With HSE06, we obtain for Si4C3Ge [I-42m, #121] a lattice parameter a of 4.657 Å, a lattice parameter c of 9.197 Å, a D_calc of 3.680 g/cc, an average distance from each atom to its closest neighbor of 1.963 Å, a shortest bond length from Si to its first coordination sphere of 1.908 Å and a first-shell Si bond distance (max.) of 1.961 Å.
With PBEsol, we obtain for Ti3Au [P4/mmm] (-1% biaxial strain in the (001) plane) a calculated band-gap energy of 0.00 eV. As measured, unstrained Ti3Au (A15, Pm-3n) has a band gap of 0 eV (a metal, no gap).
Calculations on Zn2TiGeO6 [R3, #146] with HSE06 yield a highest zone-center phonon frequency of the computed cell of 787.1 cm^-1 and a mixing energy relative to ZnTiO3 and ZnGeO3 in the R3c structure of -4.101 meV/atom.
With AM05, we obtain for TiZnIn2 [P4/mmm, #123] a volume per atom of 18.1 Å3/atom.
Calculations on InGeI2Br [Cm, #8] with r²SCAN yield a ΔH_f of -0.59 eV/atom.
Calculations on InSi2HS [P3m1, #156] with r2SCAN+rVV10 (remark: doubtful: two programs disagree under rev-vdW-DF2) yield a harmonic average of the effective mass of holes over crystal directions of 0.337 m₀.
Calculations on GaAl2PSb2 [Imm2, #44] with PBEsol+D3(BJ) yield a calculated band-gap energy of 0.47 eV.
Calculations on AgKH2 [R3m, #160] with r²SCAN yield a D_calc of 4.268 g/cc, an average distance from each atom to its closest neighbor of 2.332 Å, a lattice parameter a of 3.256 Å, a lattice parameter c of 18.93 Å and a mean distance d_avg of the 6 nearest atoms from the Ag site of 2.305 Å.